Computed values

With r2SCAN+rVV10//rev-vdW-DF2, we obtain for atomic Al adsorbed on Al-terminated RuAl(100) precovered with 14.9 Al per nm² (1.61 nm² of surface per periodic cell) (remark: the same calculation in rev-vdW-DF2 missed its lab check on clean surfaces; the layer is metastable; the clean surface's cell may differ in width) a shift in adsorption energy vs. the clean surface (positive if weaker) of -1.06 eV.